Simulation summary

## Nb<sub>5</sub>SiB<sub>3</sub> (I4/mcm)
PBE results
density: 7.15 g/cm³
energy above competing phases: 353 meV/atom
cohesive energy: 6.87 eV/atom
states at Fermi level: 0.62 per eV per atom

## K<sub>6</sub>Cu<sub>2</sub>O<sub>5</sub> (C2/m)
r2SCAN results
density: 2.93 g/cm³
energy above competing phases: 54 meV/atom
cohesive energy: 3.24 eV/atom

## SmCu₂O₄ (C2/c, no. 15)
r2SCAN results
density: 7.16 g/cm³
energy above competing phases: -48 meV/atom

## BaSiOS<sub>2</sub> (P2<sub>1</sub>2<sub>1</sub>2<sub>1</sub>)
r2SCAN+rVV10 results
density: 3.54 g/cm³
energy above competing phases: 13 meV/atom
cohesive energy: 5.46 eV/atom

## rutile zinc(II) fluoride (P4<sub>2</sub>/mnm), no spin
r2SCAN+U results
density: 4.96 g/cm³
measured: ZnF2 (tetragonal, P42/mnm): density = 4.84 g/cm³

## P<sub>8</sub>O<sub>17</sub> (P1)
r2SCAN+D4 results
density: 2.55 g/cm³
energy above competing phases: 74 meV/atom

## LuSbSe<sub>3</sub> (Pnma)
r2SCAN+rVV10 results
density: 7.04 g/cm³
energy above competing phases: 48 meV/atom
cohesive energy: 4.24 eV/atom

## NbMoF<sub>6</sub> (P4/mmm)
r2SCAN+U results
density: 3.58 g/cm³
energy above competing phases: 125 meV/atom
states at Fermi level: 0.16 per eV per atom

## CrF2 (P42/mnm)
r2SCAN results
density: 3.60 g/cm³
energy above competing phases: 104 meV/atom
cohesive energy: 4.40 eV/atom
measured: CrF2 (P21/c): cohesive energy = 4.75 eV per atom (heats of formation); CrF2 (monoclinic, P21/c): density = 3.79 g/cm³

## K<sub>2</sub>NaAlP<sub>2</sub> (Ibam)
vdW-DF3-opt2 results
density: 2.13 g/cm³
energy above competing phases: -59 meV/atom
measured: K2NaAlP2 (phase not stated): density = 2.1 g/cm³ (orthorhombic, X-ray density)

## LuRh<sub>3</sub>B<sub>2</sub> (P6/mmm)
r2SCAN results
density: 10.87 g/cm³
energy above competing phases: 2 meV/atom
cohesive energy: 6.27 eV/atom
states at Fermi level: 0.36 per eV per atom

## CsLi2P (R-3m)
r2SCAN results
density: 2.89 g/cm³
energy above competing phases: -12 meV/atom
cohesive energy: 2.46 eV/atom

## Cs<sub>2</sub>PbSeBr<sub>6</sub> (I4/m)
r2SCAN+rVV10 results
density: 4.53 g/cm³
energy above competing phases: 109 meV/atom
cohesive energy: 2.76 eV/atom

## Ta<sub>3</sub>BAs<sub>2</sub> (P6<sub>3</sub>/mmc)
PBE results
density: 12.34 g/cm³
energy above competing phases: -3 meV/atom
cohesive energy: 6.74 eV/atom
states at Fermi level: 0.25 per eV per atom

## Ti<sub>2</sub>Ir<sub>2</sub>In (P4/mbm)
r2SCAN results
density: 11.95 g/cm³
energy above competing phases: 28 meV/atom
cohesive energy: 5.96 eV/atom
states at Fermi level: 0.68 per eV per atom

## FrGdV<sub>2</sub>O<sub>7</sub> (R3m)
r2SCAN results
density: 4.36 g/cm³
energy above competing phases: 40 meV/atom